Simulation summary

At the PBE+D3(BJ) level, YMoSe3 (P3m1) shows a ΔH_f of -0.79 eV/atom.
At the revPBE level, Al3BN4 (P-43m) shows a mean atomic volume of 9.4 Å3/atom.